We ran hybrid DFT (HSE06) on nickel on the indium site (Ni_In) in bixbyite In2O3 (charge 0, spin 1/2, on the In site with 6 O at a mean 2.18 Å, about Ci symmetry, nucleus: In with 6 O at 2.11 to 2.25 Å, 3.79 Å from the atom with the most spin, mean of 2 alike) and found that its ¹¹⁵In nuclear quadrupole coupling constant is -139 MHz, its η_Q is 0.54, its Voronoi spin population of the atom is 0.001 electrons, its l = 0 projected spin population in the atom's PAW sphere is 0.001 electrons and its d contribution to the site's PAW-sphere spin magnetisation is -0.001 electrons.
We ran PBEsol on HSE06 geometries on the tin–vacancy complex (Sn_Ga–V_Ga) in GaInO4Zn in P2/m, no. 10 (Ga and Zn ordered in rows, charge -1, spin 1/2, about C1 symmetry, nucleus: In with 6 O at 2.09 to 2.25 Å, 4.81 Å from the atom with the most spin) (remark: this charge is never the stable one) and found that its ¹¹⁵In nuclear quadrupole coupling constant is 189 MHz and its Voronoi spin population of the atom is 0.000 electrons.